Simulation summary

formula & space group & observed & method & remark & E$_{f}$ [eV per atom] \\
\hline
Mg4Rh2Ag3 & P-3m1 & - & DFT (PBEsol) & - & -0.28 \\
rhombohedral AuCoS$_{2}$ & R-3m & - & DFT (PBEsol) & - & -0.42 \\
monoclinic Sr$_{2}$Pt$_{2}$Al$_{3}$ & C2/m & - & BEEF-vdW & doubtful: it includes the strain energy of another functional's geometry & -0.78 \\
monoclinic CdPSe$_{2}$S & C2/m & - & LDA+SOC & doubtful: it includes the strain energy of another functional's geometry & -0.34 \\
rhombohedral Na$_{2}$HfI$_{6}$ & R-3 & - & DFT-LDA & doubtful: it includes the strain energy of another functional's geometry & -1.40 \\
monoclinic Ni$_{2}$AuAg$_{3}$Pd$_{6}$In$_{3}$ & Cm & - & MACE-MPA-0 (machine-learned potential) & - & 0.03 \\
monoclinic Hf$_{3}$ZrPt$_{4}$Al$_{2}$Bi$_{2}$ & C2 & - & r2SCAN meta-GGA & - & -1.00 \\
orthorhombic La$_{2}$AgAu & Pmn2$_{1}$ & - & r2SCAN meta-GGA & - & -0.60 \\
trigonal Pt$_{2}$SeS$_{3}$ & P-3m1 & - & DFT-LDA & doubtful: it includes the strain energy of another functional's geometry & -0.57 \\
monoclinic HfZr$_{5}$B$_{3}$N$_{2}$ & Cm & - & MS-B86bl & doubtful: it includes the strain energy of another functional's geometry & -0.94 \\
cubic PtCu$_{2}$Al & F-43m & - & WC & doubtful: it includes the strain energy of another functional's geometry & -0.44 \\
Ga5N3Se2S & Pmm2 & - & HSE06 hybrid DFT & doubtful: it includes the strain energy of another functional's geometry & -0.45 \\
Ti2MoWGe4Si4 & C222 & - & LAK & doubtful: it includes the strain energy of another functional's geometry & -0.14 \\
MnTe4 & P4/mcc & - & HSE06 hybrid DFT & not the ground state; doubtful: it includes the strain energy of another functional's geometry & 0.03 \\
monoclinic Mg$_{2}$CdSe$_{3}$ & C2/m & - & DFT (PBEsol) & - & -0.99 \\
cubic Pu$_{4}$SeS$_{3}$ & Pm-3m & - & DFT (PBEsol) & - & -1.91 \\
monoclinic BiTe$_{2}$ & C2/m & - & optB86b-vdW & doubtful: it includes the strain energy of another functional's geometry & -0.13 \\
monoclinic LaY$_{5}$P$_{6}$ & C2/m & - & WC & doubtful: it includes the strain energy of another functional's geometry & -1.68 \\
orthorhombic YSO & Cmce & - & DFT (PBEsol) & - & -2.73 \\
trigonal Ir$_{5}$Co$_{9}$ & P3m1 & - & DFT (PBEsol) & - & 0.07 \\
trigonal NiBiTe & P3m1 & - & r2SCAN meta-GGA & - & -0.16 \\
triclinic Fe$_{4}$Sb$_{4}$Se$_{3}$S & P1 & - & r2SCAN meta-GGA & - & -0.17 \\
ScPd2Ga & P63/mmc & - & BEEF-vdW & doubtful: it includes the strain energy of another functional's geometry & -0.77 \\
tetragonal Sc$_{4}$Zn & I4/mmm & - & GAM & doubtful: it includes the strain energy of another functional's geometry & -0.07 \\
tetragonal Ta$_{3}$Se$_{12}$I & P4/mnc & - & DFT (PBEsol) & - & -0.55 \\
trigonal TiTaC$_{2}$ & P-3m1 & - & DFT-LDA & doubtful: it includes the strain energy of another functional's geometry & -0.79 \\
orthorhombic SeO$_{2}$ (selenium dioxide) & Pmc2$_{1}$ & SeO2 (P42/mbc): formation enthalpy = -225.4 kJ/mol (298 K) & MACE-MPA-0+D3(BJ) (machine-learned potential) & - & -0.92 \\
monoclinic Mg$_{5}$CdSe$_{6}$ & C2/m & - & DFT (PBEsol) & - & -1.12 \\
ScAgSnS4 & Imma & - & r2SCAN meta-GGA & - & -1.07 \\
monoclinic Ni$_{6}$Au$_{2}$Sn$_{9}$Pb$_{3}$ & Pm & - & PET-OMat-S (machine-learned potential) & - & -0.13 \\
triclinic Fe$_{2}$Si$_{8}$As$_{3}$P$_{5}$ & P1 & - & DFT (PBEsol) & - & -0.28 \\
tetragonal RhAu$_{8}$ & I4/mmm & - & r2SCAN meta-GGA & - & 0.05 \\